DFT results

Formula & Symmetry & Case & Theory & Remark & Electron affinity [eV] \\
\hline
BiGeSbTe4 & R3m & two-dimensional crystal, 1 layer & LAK & doubtful & 4.0 \\